Computed values

According to HSE06, N on P's site next to a vacancy of Ga in zinc-blende GaP [F-43m] (charge -2, spin 1/2, about C1 symmetry, nucleus: P with 4 Ga at 2.36 to 2.41 Å, 7.45 Å from the atom with the most spin) (remark: the isotropic part lacks core polarization) has an isotropic component of the phosphorus-31 hyperfine tensor of 30.5 MHz and a ³¹P anisotropic hyperfine coupling constant b (A∥ = a + 2b) of 12.3 MHz.
At the r2SCAN on HSE06 geometries level, a V(P)-Mg(In) pair in InP (charge +1, spin 1/2, about C3v symmetry, nucleus: P with 4 In at 2.52 to 2.59 Å, 2.52 Å from the atom with the most spin, mean of 6 alike) (remark: this charge is never the stable one; the isotropic part lacks core polarization) shows an isotropic component of the phosphorus-31 hyperfine tensor of 15.2 MHz and a ³¹P anisotropic hyperfine coupling constant b (A∥ = a + 2b) of 5.83 MHz.
At the PBEsol on HSE06 geometries level, a H(i)-P(Si) pair in zircon-type HfSiO4 (charge -1, spin 1/2, about C1 symmetry, nucleus: P with 1 H at 1.40 Å and 4 O at 1.69 to 1.78 Å, part of the defect and with the most spin) (remark: this charge is never the stable one; the isotropic part lacks core polarization; in a test radical the isotropic part was over 25% off the all-electron value) shows an isotropic component of the phosphorus-31 hyperfine tensor of 2131 MHz and a ³¹P anisotropic hyperfine coupling constant b (A∥ = a + 2b) of 116 MHz.
At the r2SCAN on HSE06 geometries level, a P(C)-Mg(Si) pair in 4H-SiC [P6_3mc, hexagonal] (4H polytype, charge 0, spin 1/2, on the quasi-cubic site of C and the quasi-cubic site of Si, about Cs symmetry, nucleus: P with 3 Si at 2.13 to 2.15 Å and 1 Mg at 2.34 Å, part of the defect, 3.22 Å from the atom with the most spin) (remark: rough, as it's sensitive to the k-mesh; the isotropic part lacks core polarization) shows an isotropic component of the phosphorus-31 hyperfine tensor of 44.9 MHz and a ³¹P anisotropic hyperfine coupling constant b (A∥ = a + 2b) of 12.0 MHz.